With r2SCAN+rVV10, we obtain for the etch step (*Ge)SiF3 + HF(g) + H2O(g) → *GeH + H2O(g) + SiF4(g) (HF breaking the last Si-Ge back bond, with H2O as the proton's relay) on Ge(111), with one H on each top Ge atom (1.25 nm² cell) (remark: other bonds change too) a length of the new germanium–hydrogen bond in the reaction product of 1.54 angstrom. Calculations on the reaction N-Ta(NtBu)(NEt2)2* + H → N-Ta(NtBu)(NEt2)(NEtCHMe)* + H2 (hydrogen abstraction by a radical; following N-H* + Ta(NtBu)(NEt2)3 → N-Ta(NtBu)(NEt2)2* + HNEt2; the grafted Ta is bonded to one N of the surface) on θ-TaN(0001) with 1 ML NH on the bulk-continuation N sites (0.89 nm² surface cell) with RPBE//r2SCAN+rVV10 (remark: not checked against measurements; a structure isn't fully relaxed; its electronic state is in doubt) yield a ΔE_rxn from the separated reactants to the separated products of -0.99 eV, an energy of reaction from isolated reactants to isolated products, at the best site identified of -1.81 eV and a ΔE_rxn from the separated reactants to the adsorbed products, prior to desorption of -0.92 eV. With r2SCAN on HSE06 geometries, we obtain for S(Si)-Au(Si) in diamond cubic Si (space group Fd-3m, cubic) (charge +1, spin 1, about C3v symmetry, nucleus: Au with 3 Si at 2.40 Å and 1 S at 2.71 Å, part of the defect and with the most spin) (remark: transition-metal guests' couplings missed their lab check; the ground state is unsure; the orbital term is left out, and may be large) an isotropic part of the ¹⁹⁷Au hyperfine tensor of -57.4 MHz and a b(¹⁹⁷Au) (A∥ = A_iso + 2b) of -10.5 MHz. Calculations on a C atom (bonded to 3 H and C; C-C 1.53 Å) of intact adsorbed Ru(EtCp)2 on a-HfO2 with F coverage of 6.7 nm⁻² (adsorbate coverage of 0.84 per nm²) with r2SCAN+rVV10 (remark: one small patch, and a learned potential made the glass; the surface is metastable, as it has a lower form) yield a C-H bond distance of 1.09 angstrom and a height above the topmost non-hydrogen atom of the adsorbate-free surface of 0.8 angstrom. With rev-vdW-DF2, we obtain for the reaction SiBrI* → SiBr* + I* on Si-terminated Mo5Si3(110) (remark: not checked against measurements) a ΔE_rxn (species adsorbed separately) of -0.64 eV. With HISS + transition-state theory with a kT/h prefactor, we obtain for an O vacancy near the interface of amorphous SiO2 on amorphous InGaZnO4 (0.8 Å into the amorphous InGaZnO4 from interface 1, total charge +2, reaction: among the atoms of H in the O vacancy + H on a nearby anion, a step that breaks Zn-O, Zn-O, O-H and Si-H and forms Ga-O, Zn-O, Zn-O, O-H and Si-H) (remark: one path at one site in one model; a more direct path may be much lower; may include a change elsewhere in the stack; only one step of a longer route, starting from an intermediate; the reactants have a lower arrangement; not checked against measurements) a base-10 logarithm of the zero-point-corrected forward rate in s⁻¹ at 125 °C of -0.1 and a base-10 logarithm of the zero-point-corrected forward rate in s⁻¹ at 400 °C of 5.4. With rev-vdW-DF2, we obtain for the elementary step SiH2I2* → SiH2I* + I* on TaSi2(10-12) (Si termination) with N(CH3)2 pre-adsorbed at 3.9 per nm² (surface cell area 1.53 nm²) (remark: this method missed its lab check on clean surfaces' barriers; the layer rearranges into a higher form than its reference, and a lower one may exist; any barrier to entering the layer is left out; only an estimate, as no saddle converged) an apparent activation energy relative to the gas-phase reactant of 0.39 eV. Calculations on the reaction Ti(CH3)2Cp2* → Ti(cyclo[CCHCHCHCH])(CH3)2(Cp)* + H* on Si-terminated C54-TiSi2(111) precovered with 5.5 I per nm² (surface cell area 1.82 nm²) with optB88-vdW//rev-vdW-DF2 (remark: the same calculation in rev-vdW-DF2 missed its lab check on clean surfaces' barriers; the surface itself rearranges; the layer rearranges into a higher form than its reference, and a lower one may exist) yield an Ea from the adsorbed reactant of 1.64 eV and an apparent activation energy relative to the gas-phase reactant of 0.87 eV. Calculations on an O atom (bonded to 2 In and 1 Ga; 3.47 Å from the defect) at an O vacancy holding one H (charge +1; as H on metal; the missing O was bonded to 2 In and 2 Ga; nearest metals Ga at 1.9 Å, Ga at 2.2 Å, In at 2.4 Å, In at 2.4 Å and Zn at 3.5 Å) in amorphous In-Ga-Zn oxide (In:Ga:Zn = 2:3:1) with r2SCAN (remark: such values missed their lab check; a learned potential made the glass) yield a ¹⁷O quadrupolar coupling constant C_Q of 6.27 MHz and an EFG asymmetry parameter η of 0.38. Calculations on a Zn atom (neighbours O at 1.90, 1.96 and 2.05 Å; H at 1.68 Å; nearest metal Zn at 2.79 Å; 1.68 Å from the defect) at an O vacancy holding two H (charge +2; as one H on metal and a hydroxyl; the missing O was bonded to 4 Zn; nearest metals Zn at 1.8 Å, Zn at 1.9 Å, Zn at 2.1 Å, Zn at 2.4 Å and Zn at 3.4 Å) in amorphous oxide of Ga and Zn in the atomic ratio 1:2 with HSE06 ΔSCF on r2SCAN geometries (remark: not checked against measurements; a learned potential made the glass; without the cell's charged background, about 0.2 eV higher per unit of positive charge) yield a Zn 2p core-level shift (CLS) from the mean Zn binding energy in the pristine film of 0.47 eV. Calculations on the aqueous conversion of [Ce(H3SiO4)(OH)(H2O)6]²⁺ (square antiprismatic, singlet, ligand bound by 1 O, protonated at O ×3) to [Ce(H3SiO4)(OH)(H2O)5]²⁺ (capped trigonal prismatic, singlet, ligand bound by 1 O, protonated at O ×3) (balanced by liquid water; ligand, in any protonation state: silicate) with ωB97M-V/SMD//B3LYP-D4 with no outer waters (remark: not checked against measurements) yield a Gibbs energy change under standard-state conditions at 25 °C of 4.1 kJ mol⁻¹. Calculations on an In atom (bonded to 5 O at 2.02 to 2.26 Å) in amorphous oxide of In and Ga in the atomic ratio 3:1 (sample 6, generated by quenching, no defect introduced) with LAK on r2SCAN geometries (remark: such values missed their lab check, which had only other elements; a learned potential made the glass) yield a ¹¹⁵In NMR quadrupolar coupling parameter C_Q of -369 MHz. With r2SCAN, we obtain for S_P at the P core of the 90° Shockley partial dislocation in InP (space group F-43m, cubic) (Burgers vector 1/6⟨112⟩, line along ⟨110⟩, glide plane (111), core structure: glide set, with the double-period reconstruction, one defect per 16.7 Å of line) (remark: not checked against measurements; includes the potential of a charged line, which depends on the cell) a +1/-1 charge-state transition energy at the dislocation core, referenced to the bulk valence band edge of 0.53 eV. With harmonic transition-state theory on r2SCAN+rVV10//rev-vdW-DF2, we obtain for the reaction Cu(dmap)2* → Cu(CH3N(CH2)CH2CH(CH3)O)(dmap)* + H* on Al/Cu-terminated θ-CuAl2(101) (dmap: 1-dimethylamino-2-propoxide) (remark: the same calculation in rev-vdW-DF2 missed its lab check on barriers; a bond is so stretched that an adsorbate may be little more than its pieces; it probably has a faster way to split) a log10 of the forward rate coefficient in s⁻¹ at 200 °C of -8.0, a log10 of the forward rate coefficient in s⁻¹ at 300 °C of -4.5 and a log10 of the forward rate coefficient in s⁻¹ at 400 °C of -2.0. With r2SCAN-D4/SMD//B3LYP-D4, we obtain for the aqueous cleavage of the Ge-O bond of Ge(OH)F2-OSiH3 (a cluster model of SiGe's oxide) by water (3 further explicit waters, in pure water, associative path) (remark: this method missed its lab check; the change with temperature is unreliable) a per-bond log10 TST rate (rate in s⁻¹) in water alone at T = 80 °C of 8.2 and a per-bond log10 TST rate (rate in s⁻¹) in water alone at T = 160 °C of 9.0. Calculations on ZnO (space group P63mc, hexagonal) (hexagonal wurtzite, (0001)[1-100] shear superimposed on a constant hydrostatic tensile preload of 2 GPa, other stresses relaxed, stress and strain zeroed after preloading) with RPBE (remark: not checked against measurements) yield an ideal shear strength τ_max (first peak of true stress vs. strain) of 8.62 GPa and an engineering shear strain γm corresponding to the stress maximum of 35 %.